Computed values

formula & space group & case & theory & remark & result \\
\hline
the reaction SiOC(CH3)(CHC(CH3)(O))* → acac* + Si* on Mo(321) & - & acac: acetylacetonate & RPBE//rev-vdW-DF2 & the top lies below the separated reactants or products & activation barrier from the adsorbed reactant -0.01 eV \\
molybdenum disilicide & I4/mmm & free-standing [100] NW (diameter 1.26 nm), 30 atoms per unit cell, composition Mo10Si20 & PBEsol on rescaled r²SCAN geometries & - & density of states at the Fermi level 0.380 states/(eV atom) \\
gas-phase electron-impact dissociative ionization WHF2 + e⁻ → F⁺ + WHF + 2e⁻ & - & - & CCSD(T)//ωB97X-D3(BJ) & not checked against measurements; a ground state's spin is unsure & thermochemical threshold energy at 0 K 23.17 eV \\
a-InGaZnO (In:Ga:Zn = 4:2:3) & - & Zn atom (bonded to 4 O at 1.95 to 2.01 Å), melt-quench model no. 5, without defects & LAK on r²SCAN geometries & such values missed their lab check; a learned potential made the glass & quadrupole coupling C_Q of ⁶⁷Zn 29.4 MHz \\
B2H6 on hydroxylated anatase TiO2(001) with 4.7 terminal OH per nm² & - & molecular adsorption, coverage 0.78 nm⁻² & r²SCAN+rVV10 in VASP & not checked against measurements; the real surface's reconstruction is left out & adsorption energy (negative if bound) -0.31 eV \\
3R-MoS2 & R3m & As on S's site, on the 3a site with 3 Mo neighbours at a mean 2.40 Å & HSE06 + a hydrogenic model with r²SCAN's band mass & not checked against measurements & transition level above valence band (0/-1) 0.08 eV; transition level below conduction band (0/-1) 1.25 eV \\
clean Si(001)-2x1, one Ga in the nearest non-bonded like site of the top layer & - & reaction AsH3(g) → AsH2* + H* (dissociative adsorption) at the two atoms of one dimer (bare Si and bare Si), periodic surface cell, 2.36 nm² & transition-state theory on r²SCAN+rVV10 & this method missed its lab check on barriers & log10 of the rate constant of crossing the barrier in s⁻¹ (from the adsorbed state, 800 °C) 10.4; log10 of the rate constant of crossing the barrier in s⁻¹ (from the adsorbed state, 1000 °C) 10.8 \\
chlorine substituted for silicon at the coherent interface between C54-phase TiSi2(001) and oxygen-terminated alpha-quartz SiO2(0001) & - & 1 solute per 0.59 nm², 1:1 surface-cell coincidence, twist 0.1°, SiO2 strain -2.9% and -3.4%, axes set so that a < b < c & r2SCAN meta-GGA & this method missed its lab check; an idealized interface, with no sites tried inside the SiO2; the fracture surfaces are metastable; the host has moments that may be an artifact; the conductor would break within itself first; the bare oxygen-rich face may have a lower form & Rice-Wang change in the work of separation per solute atom (negative if embrittling) (solute on the TiSi2 fracture surface) -1.78 eV; change in the work of separation per area (solute on the TiSi2 fracture surface) -0.48 J/m² \\
isolated neutral Se–Bi diatomic system & - & lowest potential curve found, separated-atom asymptote set to zero & scalar-relativistic MP2 & not checked against measurements; lacks spin-orbit coupling, which matters here & interaction energy (1.1 Å apart) 159.4 eV; interaction energy (1.2 Å apart) 103.7 eV; interaction energy (1.3 Å apart) 68.12 eV; interaction energy (1.4 Å apart) 44.65 eV; interaction energy (1.5 Å apart) 28.81 eV; interaction energy (1.6 Å apart) 17.99 eV \\
amorphous HfO2 surface with an OH density of 6.7 nm⁻² & - & reaction O-H* + HfCp2Me2 → O-Hf(C5H5)Me2* + CpH (HfCp2Me2 = bis(cyclopentadienyl)dimethylhafnium) at a full inhibitor layer of butanethiol (bound by BuSH + OH* → C4H9S* + H2O; 3.3 per nm²), simulation cell cross-section 1.19 nm² & r²SCAN+rVV10 & not checked against measurements; a surface atom is drawn up, over an unknown barrier; an unconfirmed saddle; one patch of a glass that a learned potential made & transition-state energy (relative to the separated reactants) 2.14 eV; activation barrier (from the adsorbed state) 2.86 eV; shift of the transition-state energy by the inhibitor (inhibited less uninhibited surface, each at its best site) 2.17 eV \\
gas-phase SiHCl2I fragmenting into SiHClI and atomic chlorine & - & - & PBE0-D3(BJ)//ωB97X-D3(BJ) & not checked against measurements & bond dissociation energy at 0 K 4.48 eV \\
gas-phase dissociative electron attachment e⁻ + HfEtCl → HfEt + Cl⁻ & - & - & r²SCAN-D4//ωB97X-D3(BJ) & not checked against measurements; the spin-orbit correction may lower a closed shell slightly too much & thermochemical threshold energy at 0 K 1.83 eV \\